{"formula": "[MoF6]²⁻(aq)", "case": "octahedral, S = 1", "xc": "B3LYP-D4/C-PCM with no outer waters", "bond length from Mo to F [Å]": 1.975}
{"formula": "wurtzite gallium(III) nitride", "sg": "P63mc", "case": "aluminum incorporated on the gallium sublattice (AlGa), charge-neutral", "xc": "GGA-PBEsol", "on-site force constant of Al (softest direction) [eV/Å²]": 19.4, "on-site force constant of Al (intermediate direction) [eV/Å²]": 20.7, "on-site force constant of Al (stiffest direction) [eV/Å²]": 20.7}
{"formula": "rutile GeO2", "sg": "P42/mnm", "case": "vacancy of Ge next to a vacancy of O, charge -1, spin 1/2, about Cs symmetry, nucleus: O with 2 Ge at 1.90 to 1.91 Å, with the most spin", "xc": "DD-PBE0 on HSE06 geometries", "isotropic ¹⁷O hyperfine coupling a [MHz]": -50.6, "axial ¹⁷O hyperfine coupling b (A∥ = a + 2b) [MHz]": -133, "quadrupole coupling eQVzz/h of ¹⁷O [MHz]": -13.4, "net spin on the atom (in its Voronoi cell) [electrons]": 0.891}
{"formula": "P6₃mc phase of ZnO with 2.08% of its zinc atoms replaced by gallium (8.8×10²⁰ cm⁻³)", "case": "regularly spaced neutral dopants, constrained to the pristine r2SCAN cell, no SO coupling", "xc": "TASK on r2SCAN geometries", "remark": "not checked against measurements", "Fermi level above the conduction band edge (undoped host with as many electrons in rigid bands) [eV]": 0.979, "density of states at the Fermi level (undoped host with as many electrons in rigid bands) [per eV per cm³]": 1.7e+21}
{"formula": "phosphosilicate glass (P/Si molar ratio 0.125, simulated as Si32P4O74)", "case": "one Ar atom, solute at rest in its lowest-energy site in one amorphous cell, centred 3.31 Å from the nearest atom of the solute-free host, minimum solute–host separation r(Ar–O) = 3.32 Å", "xc": "r2SCAN+rVV10", "remark": "the glass is a bond-switching model", "Bader charge of Ar [e]": 0.00, "largest displacement of an atom of the glass [Å]": 0.01, "strain energy of the glass [eV]": 0.00}
{"formula": "amorphous SiO2 with 4.1 OH per 100 Å² of surface", "case": "reaction O-H* + HfCp(NMe2)3 → O-Hf(C5H5)(NMe2)2* + HNMe2 (HfCp(NMe2)3 = (cyclopentadienyl)tris(dimethylamido)hafnium) at a full inhibitor layer of methanesulfonic acid (bound by MeSO3H + OH* → CH3SO3* + H2O; 3.4 per nm²), less one molecule per cell,, in-plane cell area 1.45 nm², pressure of the gas 10 Pa", "xc": "transition-state theory on r2SCAN+rVV10", "remark": "not checked against measurements; an unconfirmed saddle; one patch of a glass that a learned potential made; the slab has a lower form; with estimated vibrations", "Arrhenius activation energy of the reaction from the adsorbed state (250 °C) [eV]": 0.52, "log10 of the prefactor of the reaction from the adsorbed state in s⁻¹ (250 °C)": 9.3, "log10 of the rate constant of the reaction from the adsorbed state in s⁻¹ (250 °C)": 4.3, "log10 of the reaction probability per collision (250 °C)": -8.6}
{"formula": "Co(CO)(NO)(PF3)(g) dissociating to Co(NO)(PF3)(g) and CO(g)", "xc": "ωB97M-V//ωB97X-D3(BJ)", "remark": "not checked against measurements; spin-contaminated", "bond dissociation energy at 0 K [eV]": 1.33}
{"formula": "Rb + Cs system (two neutral atoms in free space)", "case": "zero of energy at infinitely separated atoms, lowest electronic state obtained", "xc": "scalar-relativistic PBE0", "remark": "not checked against measurements", "interaction energy (2.4 Å apart) [eV]": 3.459, "interaction energy (2.6 Å apart) [eV]": 1.940, "interaction energy (2.8 Å apart) [eV]": 1.090, "interaction energy (3 Å apart) [eV]": 0.581, "interaction energy (3.25 Å apart) [eV]": 0.183, "interaction energy (3.5 Å apart) [eV]": -0.078}
{"formula": "N_O defect in a-In-Ga-Zn-O with a cation ratio of In:Ga:Zn = 1:1:4", "case": "at the oxygen site bound to zinc at 1.97 and 1.97 Å and to indium at 2.08 and 2.48 Å prior to defect formation", "xc": "r²SCAN", "remark": "a learned potential made the glass; not checked against measurements, and a related check on crystals missed; the RPA puts such levels lower in energy; one site in one model", "transition level below conduction band (+1/-1) [eV]": 0.48}
{"formula": "monoclinic hafnia", "case": "lanthanum-hydrogen pair (La_Hf–H_i), charge +1, spin 1/2, about C1 symmetry, nucleus: Hf with 7 O at 2.03 to 2.23 Å, 3.1 Å from the atom with the most spin", "xc": "PBEsol on HSE06 geometries", "net spin on the atom (in its Voronoi cell) [electrons]": -0.003}
{"formula": "CH3CH(CH2)NCHCNC(CH2)CH3 adsorbed at the Ni-terminated (100) face of δ-Ni2Si, with axes b < a < c", "xc": "rev-vdW-DF2", "shortest bond from adsorbate C to surface Ni [Å]": 1.93, "shortest bond from adsorbate N to surface Ni [Å]": 1.92, "shortest bond from adsorbate N to surface Si [Å]": 1.85, "longest C-C bond length within the adsorbate [Å]": 1.53, "longest C-N bond length within the adsorbate [Å]": 1.48}
{"formula": "reaction SiOH* → OH* + Si* on Mo/Si-terminated tetragonal MoSi2(110)", "xc": "optB88-vdW//rev-vdW-DF2", "remark": "the same calculation in rev-vdW-DF2 missed its lab check; the barrier may be too low, as DFT didn't follow the whole path", "activation barrier from the adsorbed reactant [eV]": 0.73}
{"formula": "Sc + La system (two neutral atoms in free space)", "case": "zero of energy at infinitely separated atoms, lowest electronic state obtained", "xc": "scalar-relativistic r2SCAN", "remark": "not checked against measurements", "interaction energy (0.7 Å apart) [eV]": 617.9, "interaction energy (0.8 Å apart) [eV]": 389.1, "interaction energy (0.9 Å apart) [eV]": 255.9}
{"formula": "isolated Au adatom at the B-type step (triangular microfacet) on Cu(111)", "xc": "RPBE", "remark": "the same calculation in r2SCAN+rVV10 missed its lab check on barriers", "hopping barrier on the upper terrace [eV]": 0.060, "hopping barrier along the step's foot [eV]": 0.359, "barrier for descending the step by a hop, from its upper edge [eV]": 0.310, "Ehrlich-Schwoebel barrier by a hop (descent saddle less terrace saddle) [eV]": 0.154, "barrier for descending the step by exchange, from its upper edge [eV]": 0.251, "Ehrlich-Schwoebel barrier by exchange (descent saddle less terrace saddle) [eV]": 0.096}
{"formula": "Si-doped Σ7 (321)[-111] symmetric tilt grain boundary of bcc Mo", "case": "dopant on Mo site, 1.08 dopant atoms/nm²", "xc": "PBEsol + Landauer transport", "remark": "the same calculation in r2SCAN missed its lab check on pure metals' clean boundaries; may not be converged", "specific resistance added to the clean boundary's [fΩ m²]": 0.077, "specific resistance [fΩ m²]": 0.816, "mean electron reflection probability [%]": 50.1, "Landauer conductance per area [×10¹⁵ S/m²]": 0.6147}
{"formula": "gaseous tantalum pentabromide (TaBr5)", "case": "Ta atom (bonded to 5 Br), isolated molecule", "xc": "PBEsol ΔSCF on r2SCAN+rVV10 geometries", "remark": "its lab check passed, but lacked some of these elements; less sure for a transition metal in a compound", "core-level Ta 4f7/2 binding-energy shift (relative to Ta bonded to 5 Cl in gaseous TaCl5) [eV]": -0.65}
{"formula": "freestanding (101)-oriented tetragonal Hf0.5Zr0.5O2 (P42/nmc) thin film with a thickness of 4 cation layers", "case": "indexing cell: 3.6 × 3.6 × 5.2 Å, cation order: alternating Hf/Zr planes, adsorbates: none", "xc": "r2SCAN on r2SCAN+rVV10 geometries", "remark": "not checked against measurements", "surface energy (mean of both faces) [J/m2]": 1.27, "energy relative to the bulk monoclinic (P21/c) phase [meV per cation]": 561.9, "energy of the crystal that it was cut from relative to the bulk monoclinic (P21/c) phase [meV per cation]": 114.1, "magnitude of the difference between its faces' vacuum levels [eV]": 0.03}
{"formula": "antipolar Pbca Hf0.5Zr0.5O2 co-doped with 6.25% La and 6.25% Y on the cation sublattice and charge-compensated by 3.12% vacancies on the O sublattice", "case": "stress-free, Hf14Zr14La2Y2O62 SQS supercell, one configuration", "xc": "GGA-PBEsol", "remark": "not checked against measurements", "shortest edge of the pseudocubic cell [Å]": 5.064, "middle edge of the pseudocubic cell [Å]": 5.139, "longest edge of the pseudocubic cell [Å]": 5.260}
{"formula": "clean GaN(0001)-(2×2) surface with Ga adatoms", "case": "neutral Sn atom on Ga's site, A = 1.05 nm² per surface cell", "xc": "r2SCAN+rVV10", "remark": "the polar slab has an unscreened field", "mean length of the Sn atom's bonds to the host (in the top atomic layer (a site that bears an adatom)) [Å]": 2.35, "mean length of the Sn atom's bonds to the host (in the top atomic layer (a threefold site)) [Å]": 2.22, "mean length of the Sn atom's bonds to the host (in the third atomic layer) [Å]": 2.04, "mean length of the Sn atom's bonds to the host (in the fifth atomic layer) [Å]": 2.06}
{"formula": "surface-bound Ni(CH3N(CH2)CH2CH2N(CH3)CH3) on the aluminum/nickel-terminated (110) facet of NiAl", "xc": "rev-vdW-DF2", "shortest bond from adsorbate Ni to surface Ni [Å]": 2.35, "shortest bond from adsorbate Ni to surface Al [Å]": 2.43, "shortest bond from adsorbate C to surface Al [Å]": 2.07, "longest Ni-N bond length within the adsorbate [Å]": 2.10, "longest C-N bond length within the adsorbate [Å]": 1.50, "C-C bond length within the adsorbate [Å]": 1.52}
{"formula": "LiPtGa2", "sg": "Fm-3m", "case": "r2SCAN-optimized geometry", "xc": "LAK", "product ρλ of resistivity and mean free path (constant mean free path) [×10⁻¹⁶ Ω m²]": 10.2}
{"formula": "wurtzite AlN with B on 8.33% of the cation sites", "case": "(0001) film at +3% biaxial strain, one quasi-random Al44B4N48 cell, uniform polarization reversal through the layered hexagonal structure", "xc": "HSE06 on r2SCAN+rVV10 geometries", "calculated band gap (at the transition state) [eV]": 4.56}
{"formula": "loss of one Cl atom from adsorbed BHCl to the Ir(111) surface, leaving BH* and Cl*", "xc": "r2SCAN+rVV10//rev-vdW-DF2", "remark": "the same calculation in rev-vdW-DF2 missed its lab check", "activation barrier from the adsorbed reactant [eV]": 0.09}
{"formula": "single O2 molecule in an interstitial position in amorphous 1:2 In-Zn oxide", "case": "at a site beside a void where it rests at charge 0 as a triplet O2 molecule, with O bonded to Zn at 2.17 Å, Zn at 2.43 Å, and O bonded to no metal, Fermi level at the conduction band minimum, against O2 gas", "xc": "HSE", "remark": "a learned potential made the glass; not checked against measurements, and a related check on crystals missed; without dispersion; one site in one model", "formation energy (charge 0) [eV]": 1.30, "formation energy (charge -1) [eV]": 0.34, "formation energy (charge -2) [eV]": 0.26}
{"formula": "lanthanum-doped Hf0.5Zr0.5O2, monoclinic P21/c polymorph, 12.5% cation-site substitution, 3.12% of O sites vacant as compensation", "case": "stress-free, Hf14Zr14La4O62 SQS supercell, one configuration", "xc": "GGA-PBEsol", "remark": "not checked against measurements", "energy relative to the polar Pca21 phase [meV per formula unit]": -15.6}
{"formula": "Si(111) with every top Si atom bearing a single H", "case": "etch step (*Si)GeCl3 + H(g) → *Si• + GeHCl3(g) (H• breaking the last Ge-Si back bond, from the Ge side), surface area of 1.15 nm² per cell", "xc": "HSE06-D3(BJ)//r2SCAN+rVV10 with a ωB97M-V cluster correction", "remark": "not checked against measurements", "adsorption energy before reaction (negative if bound) [eV]": 0.04, "reaction energy (from the separated reactants to the separated products) [eV]": -0.36}
{"formula": "gaseous BCl2(NMe2)", "case": "name: dichloro(dimethylamino)borane", "xc": "ωB97X-D3(BJ)", "zero-point energy [eV]": 2.479}
{"formula": "organosilicate glass (SiCOH) with one methyl group to three Si (modelled as Si30C10O55H30)", "case": "one N2 molecule, at one cell's lowest site, centred 2.51 Å from the nearest atom of the undisturbed glass, closest contact N to H 2.62 Å", "xc": "PBE0-D3(BJ) on r2SCAN+rVV10 geometries", "remark": "not checked against measurements; the glass is a bond-switching model; a structure isn't fully relaxed", "solution energy (from the free gas, negative if bound) [eV]": -0.23}
{"formula": "gas-phase dissociative ionization e⁻ + SH(NMe2) → SH⁺ + NMe2 + 2 e⁻", "xc": "B2GP-PLYP-D3(BJ)//ωB97X-D3(BJ)", "remark": "not checked against measurements", "thermochemical threshold energy at 0 K [eV]": 12.74}
{"formula": "aqueous half-reaction [Fe(NH3)5(H2O)]³⁺ + e⁻ ⇌ [Fe(NH3)5(H2O)]²⁺", "xc": "ωB97M-V/SMD//B3LYP-D4 with 12 explicit outer waters", "remark": "the method's mean absolute error on like measurements is 0.19 V", "standard reduction potential vs SHE [V]": 0.84}
{"formula": "amorphous InGaZnO4", "case": "O atom (bonded to 2 Ga and 1 Zn; 3.45 Å from the defect) at an O vacancy (charge 0; the missing O was bonded to 1 In and 3 Zn; nearest metals In at 1.5 Å, Zn at 2.0 Å, Zn at 2.1 Å, Zn at 2.2 Å and Ga at 3.9 Å)", "xc": "r²SCAN", "remark": "such values missed their lab check; a learned potential made the glass", "quadrupole coupling C_Q of ¹⁷O [MHz]": 5.12, "field-gradient asymmetry η": 0.59}
{"formula": "O-deficient orthorhombic Pca2_1 Hf0.25Zr0.75O2 with uncompensated vacancies on 4.69% of the O sites", "case": "stress-free, Zr24Hf8O61 SQS supercell, one configuration", "xc": "r²SCAN", "remark": "not checked against measurements", "calculated band gap (counting any defect levels) [eV]": 1.52}